Computed values

According to rev-vdW-DF2, scission of surface-bound CHCCHCHC into surface-bound CCHCHC and CH on the Al termination of θ-CuAl2(001) (remark: the surface itself rearranges) has a C-C distance in the transition state (breaking bond) of 2.10 Å, a magnitude of the transition state's imaginary frequency (rigid slab) of 338 cm-1, a net Bader charge on the adsorbate in the transition state of -4.76 e and a zero-point correction to the forward barrier of -0.09 eV.
According to ωB97M-V/SMD//B3LYP-D4 with no outer waters, aqueous C2H4N3⁺ (singlet, protonated at ring N ×2; ligand, in any protonation state: 1,2,3-triazole) has an intrinsic atomic orbital charge on the most negative donor atom of -0.12 e and an intrinsic atomic orbital charge on the most positive H of 0.411 e.
At the PBEsol at r²SCAN's lattice level, H at an interstitial site adjacent to a substitutional Si impurity in cubic diamond (C) (charge state -1, C_3v symmetry) shows a bond length H-Si (at the defect) of 1.413 Å.
At the rev-vdW-DF2//r²SCAN+rVV10 level, the reaction AlMe2(OiPr) → AlMe(OiPr)* + Me* (AlMe2(OiPr) = isopropoxodimethylaluminium) at a full inhibitor layer of acetic acid (bound by AcOH → C2H3O2* + ½ H2; 6.7 per nm²), less one molecule per cell, on clean Cu(111) (1.48 nm² periodic slab model) (remark: not checked against measurements; an unconfirmed saddle; the inhibitors move aside, over an unknown barrier) shows a transition-state energy (relative to the separated reactants) of 0.07 eV, an activation barrier (from the adsorbed state) of 1.04 eV and a shift of the transition-state energy by the inhibitor (inhibited less uninhibited surface, each at its best site) of 0.81 eV.
At the PBEsol on rescaled r²SCAN geometries level, a self-supporting film (orientation (100), thickness 1.24 nm) of cobalt silicide (CoSi2) [Fm-3m, #225] (9 atomic planes, Si termination on each side, ordered Cl adsorption on the top surface at 7.1 atoms nm⁻²) (remark: not checked against measurements) shows an adsorption energy per Cl atom (against ½ Cl2, negative if bound, without zero-point energy) of -2.07 eV.
At the HSE06 hybrid DFT level, an oxygen vacancy in a TaN(001)/m-HfO2(001)/TaN(001) electrode stack (interface 2, m-HfO2 side, 8.9 Å from the electrode's surface plane, site bonded to 3 Hf, 7.5×10¹³ /cm²) (remark: one site in one model) shows a charge state at the electrode's Fermi level of 0.00 e and a shortest distance across the vacancy, Hf-Hf of 3.30 Å.
According to LAK on r²SCAN geometries, a Zn atom (bonded to 4 O at 1.84 to 2.02 Å) in amorphous mixed oxide of indium, gallium and zinc in the atomic proportions 1:1:4 (undefected host, quenched structure no. 3) (remark: such values missed their lab check; a learned potential made the glass) has a quadrupole coupling C_Q of ⁶⁷Zn of 25.8 MHz.
According to ωB97M-V/SMD//B3LYP-D4 with no outer waters, the [Cr(OH)4(H2O)2]⁻ anion in water (spin-3/2 octahedral complex) has a HOMO energy of -8.835 eV, a LUMO energy (may be a diffuse state) of 0.729 eV, a continuum solvation energy of -387.0 kJ/mol and a dipole moment (about the center of mass) of 5.25 D.
At the r²SCAN+rVV10 level, the band of the Mo-F stretch of F bonded to Mo and Ru (mixed with the skeletal bend at Ru bonded to F, Mo and 9 Ru; one mode per cell) at the reacting site after the step MoF6 → MoF5* + F* on bare Ru(0001) (1.0 nm² cell) (remark: such values missed their lab check in r2SCAN+rVV10; the product may have lower forms) shows a harmonic wavenumber of 505 cm-1.
At the r²SCAN-D4//ωB97X-D3(BJ) level, the gas-phase dissociative electron attachment e⁻ + GaF3(SMe2) → GaF2(SMe2) + F⁻ (remark: not checked against measurements) shows a thermochemical threshold energy at 0 K of 2.14 eV.
At the ωB97M-V//ωB97X-D3(BJ) level, the gas-phase dissociation SiHI2⁺ → SiHI⁺ + I (remark: not checked against measurements) shows a dissociation energy at 0 K of 3.19 eV.
According to PBEsol ΔSCF on r²SCAN+rVV10 geometries, an As atom (in AsH2; bonded to 2 H, and to Si and Ti of the surface) of reacted AsH3 (split into AsH2 (on Si and Ti) and H (on Si and Ti)) on bare C54-TiSi2(001) (coverage 0.64 per nm²) (remark: its lab check passed, but had no case like this; the thin slab distorts; the surface is metastable, as it has a lower form; its calibration, in a metal, may not carry over; other products may be lower) has a core-level As 3d5/2 binding energy (from the Fermi level, calibrated to one measured line) of 41.80 eV.
According to r2SCAN meta-GGA, Sc-site Ge at the (111) superlattice intrinsic stacking fault in Al-Sc compound Al3Sc [Pm-3m, #221] (one half-crystal displaced by 1/3[-1-12] relative to the other) (remark: not checked against measurements) has a segregation energy (on the site nearest the fault plane, negative if bound) of -0.422 eV and a change in the fault energy per 1% of sites (estimated for a dilute random solution) of -7.8 mJ/m².
At the r²SCAN+rVV10 level, the reaction InMe3 → InMe2* + Me* (dissociative adsorption) on bare α-Al2O3(0001) (computational cell spanning 1.37 nm^2) (remark: not checked against measurements; other bonds change too) shows a reaction energy (from the separated reactants to the product) of -2.72 eV.
At the PBE0-D3(BJ) level, gaseous AuCl shows a Au-Cl distance (centre to ligand) of 2.212 Å, an intrinsic atomic orbital charge on the central Au of 0.42 e and a Bader charge on the central Au of 0.36 e.
According to LAK + Boltzmann transport with a constant mean free path, bismuth platinum selenide (BiPtSe) [P213, #198] (r2SCAN lattice parameters and atomic positions) (remark: the same calculation in r2SCAN missed its lab check; the mean Hall coefficient's sign depends on the scattering that is assumed) has an ordinary weak-field Hall coefficient at 295 K (negative if electron-like) of 2.33 ×10⁻¹⁰ m³/C.